{"compound": "single In atom adsorbed at the B step edge (triangular microfacet) of Cu(111)", "method": "transition-state theory on PBEsol with r2SCAN+rVV10's prefactor", "remark": "the same calculation in r2SCAN+rVV10 missed its lab check on barriers; only a scale, as the barrier is under 3 kT", "rate per path of hopping on the terrace (25 °C) [s⁻¹]": 2.1e+11, "rate per path of hopping on the terrace (100 °C) [s⁻¹]": 2.8e+11, "rate per path of hopping on the terrace (250 °C) [s⁻¹]": 3.9e+11, "rate per path of hopping on the terrace (400 °C) [s⁻¹]": 4.7e+11}
{"compound": "Mn monomer at a close-packed step on Au(100)", "method": "transition-state theory on RPBE with r2SCAN+rVV10's prefactor", "remark": "the same calculation in r2SCAN+rVV10 missed its lab check on barriers", "rate per path of hopping on the terrace (25 °C) [s⁻¹]": 1.9, "rate per path of hopping on the terrace (100 °C) [s⁻¹]": 580, "rate per path of hopping on the terrace (250 °C) [s⁻¹]": 390000, "rate per path of hopping on the terrace (400 °C) [s⁻¹]": 1.5e+07}
{"compound": "Nb monomer at a close-packed step on V(110)", "method": "transition-state theory on RPBE with PBEsol's prefactor", "remark": "the same calculation in r2SCAN+rVV10 missed its lab check on barriers", "rate per path of hopping on the terrace (25 °C) [s⁻¹]": 6.5e+09, "rate per path of hopping on the terrace (100 °C) [s⁻¹]": 2e+10, "rate per path of hopping on the terrace (250 °C) [s⁻¹]": 7.5e+10}
{"compound": "single Nb adatom at an A step (with a square microfacet) of Pd(111)", "method": "transition-state theory on r2SCAN+rVV10 with PBEsol's prefactor", "remark": "this method missed its lab check on barriers; the adatom is metastable, as it's lower once it enters or rearranges the surface; the slab's magnetism may be an artefact; the prefactor is assumed, and may be tenfold off", "rate per path of hopping on the terrace (25 °C) [s⁻¹]": 1.8e+11}
{"compound": "single Ni adatom at an A step (with a square microfacet) of Pt(111)", "method": "transition-state theory on PBEsol", "remark": "the same calculation in r2SCAN+rVV10 missed its lab check on barriers", "rate per path of hopping on the terrace (25 °C) [s⁻¹]": 2.7e+08, "rate per path of hopping on the terrace (100 °C) [s⁻¹]": 1.8e+09, "rate per path of hopping on the terrace (250 °C) [s⁻¹]": 1.5e+10, "rate per path of hopping on the terrace (400 °C) [s⁻¹]": 4.9e+10}
{"compound": "single Cu adatom at an A step (with a square microfacet) of Ti(0001)", "method": "transition-state theory on r2SCAN+rVV10 with PBEsol's prefactor", "remark": "this method missed its lab check on barriers; the program warned about an electronic state; only a scale, as the barrier is under 3 kT", "rate per path of hopping on the terrace (25 °C) [s⁻¹]": 1.3e+12, "rate per path of hopping on the terrace (100 °C) [s⁻¹]": 1.4e+12, "rate per path of hopping on the terrace (250 °C) [s⁻¹]": 1.6e+12, "rate per path of hopping on the terrace (400 °C) [s⁻¹]": 1.7e+12}
{"compound": "Co monomer at a close-packed step on Ir(100)", "method": "transition-state theory on PBEsol with r2SCAN+rVV10's prefactor", "remark": "the same calculation in r2SCAN+rVV10 missed its lab check on barriers", "rate per path of hopping on the terrace (25 °C) [s⁻¹]": 0.00021, "rate per path of hopping on the terrace (100 °C) [s⁻¹]": 0.41, "rate per path of hopping on the terrace (250 °C) [s⁻¹]": 2400, "rate per path of hopping on the terrace (400 °C) [s⁻¹]": 290000}
{"compound": "Ni self-adatom at a close-packed step on Ni(100)", "method": "transition-state theory on r2SCAN+rVV10 with RPBE's prefactor", "remark": "this method missed its lab check on barriers", "rate per path of hopping on the terrace (25 °C) [s⁻¹]": 1.1, "rate per path of hopping on the terrace (100 °C) [s⁻¹]": 350, "rate per path of hopping on the terrace (250 °C) [s⁻¹]": 260000, "rate per path of hopping on the terrace (400 °C) [s⁻¹]": 1e+07}